{"compound": "BaPdCuGa2", "space_group": "P4/nmm", "system": "(110) surface, 6.5 Å film", "method": "PBEsol", "surface energy γ [J/m^2]": 0.85}
{"compound": "K2CdGeSe4", "system": "thin film exposing the (100) face, film thickness ~8 Å, plane indexed on the ordered lattice, Te replacing the outermost Se atoms", "method": "LDA", "EA [eV]": 3.97}
{"compound": "Sb2OS2", "space_group": "Cmc21, orthorhombic", "system": "(110) facet, d_slab = 14.8 Å", "method": "vdW-DF-cx", "EA [eV]": 4.00}
{"compound": "TlHClBr", "space_group": "Cm, monoclinic", "system": "(010) facet, d_slab = 7.5 Å", "method": "optB88-vdW", "remark": "doubtful: it includes the strain energy of another functional's geometry", "surface energy γ [J/m^2]": 0.18}